Computed values

a-Ga-Zn-O (Ga:Zn = 1:2) containing an H_i defect, charge -1, with H bonded to Ga at 1.54 Å, and 2.44 Å from the nearest O
functional: DFT (r2SCAN)
remark: a learned potential made the glass; this method's wavenumbers just missed their lab check
highest harmonic wavenumber of H: 1969 cm-1
Bader charge of H: -0.37 e

V_O in Mo(110)/a-Al<sub>2</sub>O<sub>3</sub>/Mo(110), 8.9 Å from the electrode's outer plane at interface 1, in the amorphous Al2O3, at a site bonded to 3 Al, 8.9×10¹³ per cm²
functional: DFT (r2SCAN)
remark: one site in one model
charge state at the electrode's Fermi level: 0.00 e
number of Bader electrons that the electrode gains from the defect: -0.04
shortest distance across the vacancy, Al-Al: 2.67 Å

bare Ru(0001) slab, reaction MoCl5 → MoCl4* + Cl*, 1.01 nm² cell
functional: rev-vdW-DF2//r2SCAN+rVV10
remark: not checked against measurements
reaction energy (from the separated reactants to the adsorbed products, with the surface annealed): -5.88 eV

bare (101)-oriented anatase TiO<sub>2</sub> substrate, ordered monolayer of the thiol C4H10S (R-SH → RS* + H*, R = butyl, H* on a surface anion), 2.58 molecules per nm², 1 per cell
functional: r2SCAN+rVV10 on rev-vdW-DF2 geometries
remark: not checked against measurements; protons moved, so the layer isn't quite the equation's product
reaction energy per molecule (from the uncoated surface and the gas, negative if favourable): -1.19 eV